Task: estimate the r2SCAN result for the 197Au Mössbauer spectrum of AuZnAl4 [P4/mmm].
Answer: quadrupole splitting ΔE_Q of Au 0.22 mm/s

Task: estimate the r2SCAN result for 197Au Mössbauer spectroscopy of AuHfRhZn [I-4m2].
Answer: quadrupole splitting ΔE_Q of Au -0.17 mm/s, electric field gradient (EFG) V_zz at gold nuclei -1.64 ×10²¹ V/m² and asymmetry parameter of the electric field gradient at Au 0.00